Simulation summary

Formula	Case	Theory	Remark	Result
a-InGaZnO4 (low density, 5.24 g/cc)	Zn atom (neighbours O at 1.95, 2.03 and 2.09 Å; H at 1.53 Å; nearest metal Zn at 2.96 Å; 1.53 Å from the defect) at an O vacancy with one H 4.2 Å away (charge -1; as H on metal; the missing O was bonded to 2 In and 1 Zn; the metals nearest to the vacant site are In at 1.6 Å, In at 1.8 Å, Zn at 2.2 Å, Zn at 2.6 Å and In at 3.4 Å)	r2SCAN meta-GGA	such values missed their lab check; a learned potential made the glass; metals trap two of the electrons, and in HSE06 such forms are almost never as stable as charge +1	QCC C_Q for Zn-67 -33.2 MHz; electric-field-gradient (EFG) asymmetry η 0.62
Si–O bond cleavage in SiF3-OGa(OH)2(H2O) (gallium silicate cluster model) by HF with H3O⁺ in aqueous solution	3 additional explicit water molecules, 1 M preassociated etchant, associative pathway	ωB97M-V/SMD//B3LYP-D4	this method missed its lab check; the metal has fewer neighbors than in many solids, so may react far more easily than its film; the metal may hold too few waters; forms with a further bridge, which can be much lower, were left out	Gibbs free energy barrier at 25 °C (largest rise from the reactants or any preceding minimum) 39.5 kJ/mol; per-bond log10 TST rate (rate in s⁻¹) for 1 M preassociated etchant at T = 25 °C 5.9